AgAuCs6O2 in P-6m2 | DFT (r2SCAN) | mean electronic dielectric constant ε∞: 4.498 | isotropically averaged refractive index n(λ → ∞): 2.121
GaInNa2Se4 in I-4 | DFT-PBEsol | mean electronic dielectric constant ε∞: 5.548 | isotropically averaged refractive index n(λ → ∞): 2.356 | linear birefringence (e-ray index minus o-ray index): 0.030
ScZn2SbSO5 in P1 | r2SCAN+D3(BJ) | mean electronic dielectric constant ε∞: 4.962 | isotropically averaged refractive index n(λ → ∞): 2.228
INbO6Tl2 in R3m | DFT (r2SCAN) | mean electronic dielectric constant ε∞: 5.142 | isotropically averaged refractive index n(λ → ∞): 2.268 | linear birefringence (e-ray index minus o-ray index): -0.214
As2CdK2Mg in P-4m2 | DFT-PBEsol (remark: doubtful) | mean electronic dielectric constant ε∞: 9.980 | average κL at 300 K: 2.244 W/mK | lattice thermal conductivity perpendicular to the c axis at 300 K: 2.870 W/mK | lattice thermal conductivity in the c direction at 300 K: 0.993 W/mK | Tr(κL)/3 at 300 K with zero isotopic mass variance: 2.265 W/mK | isotropically averaged refractive index n(λ → ∞): 3.159
Ca2F2Se in I4/mmm | DFT-PBEsol (remark: doubtful: it relaxed to a cell whose proportions differ from the given one's by over 8%) | mean electronic dielectric constant ε∞: 4.410 | isotropically averaged refractive index n(λ → ∞): 2.100 | linear birefringence (e-ray index minus o-ray index): -0.275
Li6NP in P-3m1, m/n superlattice, m = 2, n = 2 | DFT-PBEsol (remark: doubtful) | mean electronic dielectric constant ε∞: 6.796 | isotropically averaged refractive index n(λ → ∞): 2.607
LiO2Y in P63/mmc | DFT (r2SCAN) | mean electronic dielectric constant ε∞: 3.194 | isotropically averaged refractive index n(λ → ∞): 1.787 | linear birefringence (e-ray index minus o-ray index): -0.218